crystal; space group; functional; calculated band gap [eV]
SrMg2Sb2; P-3m1, #164; GW (G₀W₀@LDA); 1.48